When the reaction SiFI2* → SiFI* + I* on Ni/Si-terminated NiSi(111) is calculated with harmonic transition-state theory on rev-vdW-DF2 (remark: this method missed its lab check on barriers), the log10(kf/s⁻¹) at 200 °C is 11.8, the log10(kf/s⁻¹) at 300 °C is 11.9 and the log10(kf/s⁻¹) at 400 °C is 12.1.
We ran harmonic transition-state theory on RPBE//rev-vdW-DF2 on the reaction cyclo[CCHCHCHCHCH]* + O* → cyclo[CCCHCHCHCH]* + OH* on Mo(110) and found that its 200 °C forward rate constant per site at unit coverages, log10(k/s⁻¹) is -2.4, its 300 °C forward rate constant per site at unit coverages, log10(k/s⁻¹) is 0.4, its 400 °C forward rate constant per site at unit coverages, log10(k/s⁻¹) is 2.4 and its log₁₀(k_−1/s⁻¹), reverse step, per site with θ = 1 for each reacting adsorbate, T = 300 °C is 2.6.
We ran harmonic transition-state theory on optB88-vdW//rev-vdW-DF2 on the reaction CH2CHCH2* → CH2CHCH* + H* on Ru(0001) (remark: the same calculation in rev-vdW-DF2 missed its lab check on barriers) and found that its log10(kf/s⁻¹) at 200 °C is 10.0, its log10(kf/s⁻¹) at 300 °C is 10.5, its log10(kf/s⁻¹) at 400 °C is 10.9 and its log₁₀(k_−1/s⁻¹), reverse step, per site with θ = 1 for each reacting adsorbate, T = 300 °C is 7.7.
We ran harmonic transition-state theory on rev-vdW-DF2 on the reaction Ir(acac)3* → Ir(acac)2* + acac* on Ir(111) precovered with 1.2 acac per nm² (1.61 nm² cell, acac: acetylacetonate) (remark: this method missed its lab check on clean surfaces' barriers; the barrier may be far too high, as the path may not begin at the reactant's lowest pose; DFT didn't follow the whole path; may be too fast, as any rise to the separated fragments isn't counted) and found that its log10(kf/s⁻¹) at 200 °C is -0.5, its log10(kf/s⁻¹) at 300 °C is 2.1 and its log10(kf/s⁻¹) at 400 °C is 3.8.